Calculated properties

When a Zn$_{Ga}$ center (next to 1 Ga and 3 Te) in a sheet of Ga$_2$TeS (on 1 of 18 sublattice sites) is calculated with WC (remark: doubtful), the electron work function is 4.88 eV.